Calculated properties

At the DFT-LDA level, monoclinic Zr$_{2}$NiP (010) in P2$_{1}$/m, #11 (7.3 Å thin film) (remark: doubtful: it includes the strain energy of another functional's geometry) shows a γ$_{surf}$ of 2.36 J/m^2.
At the GGA-PBE level, Bi substituting for Hf in a sheet of HfSSe (14.3% Bi) shows a work function φ of 6.15 eV.